Computed values

[r²SCAN+D4] As2Te3 in R3c: volumetric mass density = 5.13 g/cc, formation energy with respect to competing phases = 58 meV/atom; vs experimental value: As2Te3 (monoclinic, C2/m): density 6.25 g/cm³
[r²SCAN] trigonal Al₄LaSi₃ in P-3: volumetric mass density = 3.17 g/cc, formation energy with respect to competing phases = 79 meV/atom, cohesive energy E_c = 4.25 eV/atom, Fermi-level density of states = 0.19 per eV per atom
[r²SCAN] Cr2Ge in P-3m1: volumetric mass density = 6.42 g/cc, formation energy with respect to competing phases = 69 meV/atom, cohesive energy E_c = 3.56 eV/atom, Fermi-level density of states = 0.39 per eV per atom
[r²SCAN] tetragonal Mg₃CuLiSe₄ in P-42m, NSP calculation: volumetric mass density = 3.66 g/cc, cohesive energy E_c = 3.47 eV/atom
[r²SCAN] monoclinic Fe₅MnB₃ in C2/m: volumetric mass density = 7.13 g/cc, formation energy with respect to competing phases = 64 meV/atom, cohesive energy E_c = 5.22 eV/atom, Fermi-level density of states = 0.46 per eV per atom
[r²SCAN] tetragonal Al₂Fe₂Si₃ in P4₂: volumetric mass density = 4.18 g/cc, formation energy with respect to competing phases = 84 meV/atom, cohesive energy E_c = 4.53 eV/atom, Fermi-level density of states = 0.11 per eV per atom
[r²SCAN] monoclinic ScFe₂MgN₃ in Cm: volumetric mass density = 4.71 g/cc, cohesive energy E_c = 4.93 eV/atom
[r²SCAN] Cu5InO4 in P21/c: volumetric mass density = 6.56 g/cc, formation energy with respect to competing phases = 68 meV/atom, cohesive energy E_c = 4.10 eV/atom, Fermi-level density of states = 0.02 per eV per atom